Computed values

* ferroelectric orthorhombic HfO$_{2}$, substitutional Al on the Hf site, charge 0, spin 1/2, about C1 symmetry, nucleus: Hf with 7 O at 2.01 to 2.44 Å, 2.44 Å from the atom with the most spin: r²SCAN on HSE06 geometries (remark: a lower, rearranged state exists; the electron may be partly the host's own) net spin within the atom's Voronoi cell -0.008 electrons
* a-InGaZnO$_{4}$ (low density, 4.75 g/cc), Zn atom (bonded to 5 O at 1.94 to 2.18 Å), defect-free, quenched sample 3: LAK on r²SCAN geometries (remark: such values missed their lab check; a learned potential made the glass; the sign means little, as η is near 1) ⁶⁷Zn NQCC (C_Q) 9.0 MHz
* a free-standing (110) film of 8 cation layers cut from polar orthorhombic (Pca21) Hf0.5Zr0.5O2, polar axis c, Hf and Zr in alternate planes, at +1.5% biaxial strain, bare: LDA on r²SCAN+rVV10 geometries (remark: not checked against measurements) E$_{surf}$ (mean of both faces, relative to the equally strained crystal) 1.71 J m⁻², energy relative to the unstrained bulk monoclinic (P21/c) phase 592.2 meV per cation, bulk energy change from the unstrained monoclinic (P21/c) phase to the parent crystal at the slab's strain 87.0 meV per cation, size of the vacuum-level shift from one face to the other 0.00 eV
* isolated neutral Te–Ba diatomic system, lowest electronic state found, the interaction energy over the bare nuclei's repulsion: scalar-relativistic r²SCAN (remark: not checked against measurements) screening function at an interatomic distance of 0.35 Å 0.0860, screening function at an interatomic distance of 0.4 Å 0.0685, screening function at an interatomic distance of 0.45 Å 0.0552, screening function at an interatomic distance of 0.5 Å 0.0450, screening function at an interatomic distance of 0.6 Å 0.0298, screening function at an interatomic distance of 0.7 Å 0.0209
* gas-phase ion-pair formation e⁻ + BMe2(OH2) → BMe(OH2)⁺ + CH3⁻ + e⁻: B2GP-PLYP-D3(BJ)//ωB97X-D3(BJ) (remark: not checked against measurements) thermochemical reaction threshold ΔE(0 K) 9.55 eV
* gas-phase dipolar dissociation e⁻ + Mg(O$_{2}$CH) → Mg⁺ + O$_{2}$CH⁻ + e⁻: PBE0-D3(BJ)//ωB97X-D3(BJ) (remark: not checked against measurements) thermochemical reaction threshold ΔE(0 K) 7.86 eV
* Si0.5Ge0.5(100)-(2×1), with one H on each dimer atom, etch step (*Ge)2(*SiH)GeH + NF2(g) → (*Ge)2(*SiH)Ge• + NHF2(g) (NF2• taking H), 1.22 nm² cell: rev-vdW-DF2//r²SCAN+rVV10 (remark: not checked against measurements; one random arrangement of the alloy) energy of adsorption before reaction (negative = favourable) -0.12 eV, E(separated products) − E(separated reactants) -0.22 eV, energy of the adsorbed products relative to the separated reactants -0.47 eV, desorption energy E$_{des}$ of the volatile product 0.25 eV
* anatase TiO$_{2}$ (space group I4$_{1}$/amd, #141), substitutional vanadium on the Ti site, in its lowest form at each charge: r²SCAN (remark: the supercell may bias an open shell's anisotropy; not checked against measurements) lowest eigenvalue of the elastic dipole tensor in charge state 0 (positive for lattice expansion) -3.2 eV, P$_{2}$ (q = 0), elastic dipole tensor eigenvalue with P$_{1}$ ≤ P$_{2}$ ≤ P$_{3}$ (positive for expansion) -1.1 eV, highest principal component of the elastic dipole tensor, P$_{max}$ (charge state 0, positive for expansion of the host) 0.4 eV
* amorphous SiO2 with 4.1 OH per nm², HfI4 adsorbed on a full inhibitor layer of acetic acid (bound by AcOH + OH* → C2H3O2* + H2O; 3.4 per nm²), less one molecule per cell,, 1.45 nm² cell: r²SCAN+rVV10 (remark: not checked against measurements; one patch of a glass that a learned potential made; the slab has a lower form) energy of molecular adsorption, with negative values meaning bound -1.39 eV
* cubic Cu (space group Fm$\bar{3}$m, #225), Au–vacancy pair, in the lowest form on its migration path: RPBE (remark: a rival form or path lies close; the same calculation in PBEsol missed its lab check) relaxation volume ΔV$_{rel}$ 2.7 Å³
* P42/nmc-phase Hf$_{0.5}$Zr$_{0.5}$O$_{2}$ whose cation sites are 6.25% Cd and whose O sites are 3.12% vacant, the vacancies compensating the dopant, stress-free, one quasi-random Hf15Zr15Cd2O62 cell: HSE06 (remark: not checked against measurements; the tetragonal cell is distorted, and is tetragonal only on average) mean high-frequency relative permittivity 4.52
* rock-salt MgO, substitutional P on the Mg site, charge +3, no free-carrier scattering, 1e20 defects/cm³: HSE06 (partly with r²SCAN force constants) + T-matrix and Boltzmann transport (remark: the same calculation in r2SCAN missed its lab check on dopants that give free carriers; the defect's scattering is probably a little low) reduction in lattice thermal conductivity at 300 K 21 %, additional thermal resistivity at 300 K 4.9 m K/kW
* dissociative electron capture by Ta(CF$_{3}$)Cl$_{4}$ in the gas phase giving TaCl$_{4}$ + CF$_{3}$⁻: ωB97M-V//ωB97X-D3(BJ) (remark: not checked against measurements) thermochemical reaction threshold ΔE(0 K) 0.27 eV
* H-covered Si(001)-2×1, strained by −3.0% in its plane, reaction H* + H* → H2(g) (recombinative desorption; both atoms leave one Si atom) with both atoms from the first of two neighbouring top atoms that aren't dimerised (SiH-H and SiH-H), 2.22 nm² cell: transition-state theory on ωB97M-V//r²SCAN+rVV10 with a CCSD(T) cluster correction (remark: r2SCAN+rVV10 missed its lab check on barriers) log10 of the rate coefficient for crossing the barrier, in s⁻¹, at 400 °C -1.3, log10 of the rate coefficient for crossing the barrier, in s⁻¹, at 600 °C 2.5, log10 of the rate coefficient for crossing the barrier, in s⁻¹, at 800 °C 4.8, log10 of the rate coefficient for crossing the barrier, in s⁻¹, at 1000 °C 6.4
* gaseous ReOCl3, name: trichlorooxorhenium: ωB97M-V//ωB97X-D3(BJ) ground-state multiplicity 3
* single Ru atom adsorbed on the pristine β-Mo$_{2}$N(001) surface: transition-state theory on r²SCAN+rVV10 with rev-vdW-DF2's prefactor (remark: this method missed its lab check on barriers; the slab's magnetism may be an artefact) single-path hopping rate in the most favorable direction at 25 °C 0.0076 s⁻¹, single-path hopping rate in the most favorable direction at 100 °C 5.8 s⁻¹, single-path hopping rate in the most favorable direction at 250 °C 11000 s⁻¹, single-path hopping rate in the most favorable direction at 400 °C 740000 s⁻¹
* N on O's site in amorphous In-Ga-Zn oxide (In:Ga:Zn = 1:3:2), at an O site originally bonded to Ga at 1.82 Å, Ga at 1.88 Å, Zn at 1.94 Å: HSE06 (remark: a learned potential made the glass; not checked against measurements, and a related check on crystals missed; a single hole may be bound too weakly; one site in one model) (+/0) CTL below the CBM 1.29 eV, (0/-) CTL below the CBM 1.05 eV, (+/0) CTL above the VBM 1.48 eV, (0/-) CTL above the VBM 1.72 eV
* a free-standing (001) film of 2 cation layers cut from monoclinic (P21/c) ZrO2, with 2 H2O taken up on each face per 27 Å² cell: r²SCAN+rVV10 (remark: this method missed its lab check) E$_{surf}$ (mean of both faces, relative to the crystal and free H2O at 0 K) -0.06 J m⁻², total-energy change on adsorption per H$_{2}$O added to the pristine slab (negative if stabilizing) -1.746 eV
* Ta (space group Im-3m), randomly placed Si atoms on Ta sites, 12.0 per 100 lattice sites: PBEsol density of states at the Fermi level 0.94 states/(eV atom)
* H on O's site in a stack of monoclinic ZrO2(010) between TiN(001) electrodes with 5.5 more O per nm², 10.0 Å from the electrode's outer plane at interface 1, in the monoclinic ZrO2, at a site bonded to 3 Zr, 9.2×10¹³ per cm²: HSE06 (remark: one site in one model; not checked against measurements) E$_{form}$ (E$_{F}$ = electrode Fermi level, μ referenced to molecular H$_{2}$ and O$_{2}$) 4.53 eV
* Y-doped wurtzite GaN with Y on 33.3% of cation sites, (0001) film at +1% biaxial strain, one quasi-random Ga32Y16N48 cell: HSE06 on r²SCAN+rVV10 geometries (remark: this method missed its lab check) computed band gap E$_{g}$ (counting any defect levels) 2.94 eV
* amorphous indium gallium zinc oxide with an atomic ratio of In:Ga:Zn = 2:2:1, In atom (neighbours O at 2.02, 2.06, 2.15, 2.22 and 2.53 Å; nearest metal Ga at 2.98 Å; 3.55 Å from the defect) at interstitial H (charge +1; as a hydroxyl; nearest metals Ga at 2.3 Å, Ga at 2.5 Å, Zn at 2.6 Å, In at 2.7 Å and Zn at 3.2 Å): LAK on r²SCAN geometries (remark: such values missed their lab check, which had only other elements; a learned potential made the glass; the sign means little, as η is near 1) ¹¹⁵In nuclear quadrupole coupling constant (C_Q) -370 MHz, quadrupolar asymmetry parameter η$_{Q}$ 0.87
* Si-Si bond cleavage in Si(SiH$_{3}$)$_{2}$(OH)-SiH$_{3}$ (a cluster model of silicon) by HF$_{2}$⁻ in aqueous solution, no further explicit waters, etchant at 1 mol/L, associative path: DLPNO-CCSD(T)/CBS//B3LYP-D4 plus ωB97M-V/SMD solvation (remark: this method missed its lab check; the change with temperature is unreliable; with so few waters the separated reactants lie too high, so the etchant seems too reactive) per-bond log10 TST rate (rate in s⁻¹) for 1 M etchant at T = 80 °C 2.4
* a-Al$_{2}$O$_{3}$ slab with 7.2 surface OH per nm², reaction CoCp(CO)2 → Co(CO)2* + C5H5* (CoCp(CO)2 = dicarbonyl(cyclopentadienyl)cobalt), 1.11 nm² cell: rev-vdW-DF2//r²SCAN+rVV10 (remark: r2SCAN+rVV10 missed its lab check on barriers; a higher saddle may lie on the way; one patch of a glass that a learned potential made; other bonds change too; the saddle covers only part of the step; the slab has a lower form) apparent activation energy relative to the separated reactants 1.57 eV